Within vdW-DF-cx, PtN2O2 (space group R-3m) is found to have a wavenumber of the lowest-lying optical phonon at the Brillouin zone centre (negative if imaginary) of 49.28 1/cm.
the magnesium iron hydride Mg₂FeH₆ (space group Fm3̄m) (strained +6.75% in shear between [110] and [001]) was studied in DFT (r2SCAN) (remark: doubtful), where its wavenumber of the lowest-lying optical phonon at the Brillouin zone centre (negative if imaginary) equals 103.6 1/cm.
Within DFT-PBEsol, Sn₆CO₂ (space group P3̄1m) is found to have a wavenumber of the lowest-lying optical phonon at the Brillouin zone centre (negative if imaginary) of -245.9 1/cm.
C6H8Cl2N2Ni (space group P2/c) was studied in r2SCAN+rVV10, where its wavenumber of the lowest-lying optical phonon at the Brillouin zone centre (negative if imaginary) equals 33.67 1/cm.
Within DFT-PBEsol, the calcium mercury oxide Ca₂HgO₃ (space group Immm) is found to have a wavenumber of the lowest-lying optical phonon at the Brillouin zone centre (negative if imaginary) of 73.06 1/cm, a mean high-frequency relative permittivity of 5.986 and a directionally averaged long-wavelength refractive index of 2.447.
Cu4SnSb (space group P4mm) was studied in DFT (r2SCAN), where its wavenumber of the lowest-lying optical phonon at the Brillouin zone centre (negative if imaginary) equals 79.33 1/cm.
Ru3Pt2Ag (space group Cm) was studied in PET-OMAD-S (machine-learned potential), where its wavenumber of the lowest-lying optical phonon at the Brillouin zone centre (negative if imaginary) equals 73.58 1/cm.
Mg3GeS2Se2 (space group Cmmm) was studied in PET-OMat-S (machine-learned potential), where its wavenumber of the lowest-lying optical phonon at the Brillouin zone centre (negative if imaginary) equals 42.96 1/cm.
Within GFN1-xTB (tight binding), the lead mercury selenide Pb₄HgSe₅ (space group I4/mmm) is found to have a wavenumber of the lowest-lying optical phonon at the Brillouin zone centre (negative if imaginary) of 19.61 1/cm.
intermetallic SrAg₄Zn (space group P6̄m2) was studied in SevenNet-0 (machine-learned potential), where its wavenumber of the lowest-lying optical phonon at the Brillouin zone centre (negative if imaginary) equals 46.20 1/cm.
Within PET-OMat-S (machine-learned potential), the rhodium germanide RhGe₂ (space group Fm3̄m) is found to have a wavenumber of the lowest-lying optical phonon at the Brillouin zone centre (negative if imaginary) of 157.7 1/cm.
Within MACE-MPA-0 (machine-learned potential), ZrSiC₂ (space group Pmm2) is found to have a wavenumber of the lowest-lying optical phonon at the Brillouin zone centre (negative if imaginary) of 103.0 1/cm.
Within hybrid DFT (HSE06), the zirconium titanium carbide ZrTiC₂ (space group P3̄m1) is found to have a wavenumber of the lowest-lying optical phonon at the Brillouin zone centre (negative if imaginary) of 111.0 1/cm.
Within HSE06+D3(BJ), C₃H₅AuClN (space group P2₁/m) is found to have a wavenumber of the lowest-lying optical phonon at the Brillouin zone centre (negative if imaginary) of 30.37 1/cm.
Lu₂PBi (space group P4/nmm) was studied in MACE-MPA-0 (machine-learned potential), where its wavenumber of the lowest-lying optical phonon at the Brillouin zone centre (negative if imaginary) equals 27.06 1/cm.
Within SevenNet-0 (machine-learned potential), MgTa2S4 (space group Imm2) is found to have a wavenumber of the lowest-lying optical phonon at the Brillouin zone centre (negative if imaginary) of 73.64 1/cm.
intermetallic Ca₂PtAu (space group Amm2) (-1.2% [100] uniaxial strain) was studied in DFT (r2SCAN), where its wavenumber of the lowest-lying optical phonon at the Brillouin zone centre (negative if imaginary) equals 66.00 1/cm.
Within PET-MAD-S 1.6 (machine-learned potential), the gold lithium antimonide Au₂LiSb (space group P4/mmm) is found to have a wavenumber of the lowest-lying optical phonon at the Brillouin zone centre (negative if imaginary) of 52.01 1/cm.
Within DFT (r2SCAN), the hafnium titanium phosphide HfTi₂P₄ (space group Immm) is found to have a wavenumber of the lowest-lying optical phonon at the Brillouin zone centre (negative if imaginary) of 65.51 1/cm.
Within r2SCAN+D3(BJ), AsCl₃ (space group R3̄) (at 4 GPa) is found to have a wavenumber of the lowest-lying optical phonon at the Brillouin zone centre (negative if imaginary) of 77.13 1/cm.
Within HSE06+D3, Cl (space group Cmce) (at 1.5 GPa) is found to have a wavenumber of the lowest-lying optical phonon at the Brillouin zone centre (negative if imaginary) of 46.23 1/cm.
C₄H₈N₂S₄ (space group C2/m) was studied in r2SCAN+D3(BJ), where its wavenumber of the lowest-lying optical phonon at the Brillouin zone centre (negative if imaginary) equals 37.55 1/cm.
C₁₈H₁₀F₃NO₆S₄ (space group P1̄) (at 2 GPa) was studied in PET-OMat-S+D3(BJ) (machine-learned potential), where its wavenumber of the lowest-lying optical phonon at the Brillouin zone centre (negative if imaginary) equals 39.97 1/cm.
the strontium molybdenum selenide SrMoSe₃ (space group Pm3̄m) was studied in PET-MAD-S 1.6 (machine-learned potential), where its wavenumber of the lowest-lying optical phonon at the Brillouin zone centre (negative if imaginary) equals -43.29 1/cm.